At the DFT-LDA level, Ni₅SiAs [P4/mmm, No. 123] shows an E_f of -0.42 eV per atom.

According to PET-MAD-S 1.6 (machine-learned potential), MgPt₂In [P4/mmm, No. 123] has an E_f of -0.71 eV per atom.

At the DFT-LDA level, Ca₂La₄Co₃Ni [Cm, No. 8] (remark: doubtful: it includes the strain energy of another functional's geometry) shows an E_f of -0.06 eV per atom.

At the optB86b-vdW level, TiNbN [P4/nmm, No. 129] shows an E_f of -1.24 eV per atom.

According to hybrid DFT (HSE06), vacancy-ordered double perovskite Cs₂PbCl₆ [Fm3̄m, No. 225] has an E_f of -1.42 eV per atom.

At the DFT (PBEsol) level, MgSeF [C2/m, No. 12] shows an E_f of -2.01 eV per atom.

At the r2SCAN+SOC level, Au2Cu3In [P-6m2] (remark: doubtful: it includes the strain energy of another functional's geometry) shows an E_f of 0.12 eV per atom.

According to DFT (r2SCAN), ScAlTa₂O₈ [Cmmm, No. 65] has an E_f of -3.29 eV per atom.

According to PET-MAD-S 1.6 (machine-learned potential), HfNb3C2P2 [P3m1] has an E_f of -1.02 eV per atom.

According to DFT (PBEsol), HfNbN₂ [Pmma, No. 51] has an E_f of -1.55 eV per atom.

According to r2SCAN+SOC, Ti₄CSb₂N [P3̄m1, No. 164] has an E_f of -0.98 eV per atom.

At the DFT (r2SCAN) level, Hf₂TaZr₃N₆ [R32, No. 155] shows an E_f of -1.77 eV per atom.

According to DFT (PBEsol), RuMo3C2N2 [P-3m1] has an E_f of -0.26 eV per atom.

According to DFT-LDA, ZrNiP [P6̄m2, No. 187] has an E_f of -1.29 eV per atom.

At the r2SCAN+rVV10 level, ScAl2CNO [R-3m] shows an E_f of -1.86 eV per atom.

According to MACE-MPA-0 (machine-learned potential), LiAgTe [F4̄3m, No. 216] has an E_f of -0.56 eV per atom.